## Ag2GeS3 (space group Cmc21)
rVV10 results
energy of formation: -0.23 eV per atom
lab value: formation enthalpy -198 kJ/mol (298 K, EMF)

## zircon-type LuVO4 (space group I41/amd)
HSEsol results
lattice constant a: 6.974 Å
lattice constant c: 6.157 Å
lab value: a = 7.024, c = 6.232 Å (zircon type)